formula	case	functional	work function Φ [eV]
Nb₃MoRu₂	(010)-oriented film, about 13 Å thick ({110} on the underlying cubic axes), with Ni for the outermost Ru	DFT (PBEsol)	4.0